Simulation summary

Formula, Space group, Method, Reflection dip wavelength λ_dip [nm], R_min at the reflectivity dip [%]
Ti2Se3S, Pm, r²SCAN+rVV10, 480, 25
Zr3Ru2Ir intermetallic, P4/mmm, r2SCAN, 510, 45
V2H, C2/m, r2SCAN, 420, 54
Nb2ZnIn intermetallic, P4/mmm, r2SCAN, 560, 49
ZrNiIrIn intermetallic, F-43m, r2SCAN, 600, 39
Ba2RhZnN (barium rhodium zinc nitride), P4/mmm, r²SCAN+rVV10, 700, 45
half-Heusler MnPtSn, F-43m, r2SCAN, 600, 22
TiN (titanium nitride), R3m, r2SCAN, 440, 32
Nb2Ir9Cu, P4/mmm, r2SCAN, 560, 61
HfPtZn2 intermetallic, F-43m, r2SCAN, 400, 39
Pt4AgBi intermetallic, F-43m, r2SCAN, 460, 53
MnPdCu2 intermetallic, P4/mmm, r2SCAN, 650, 57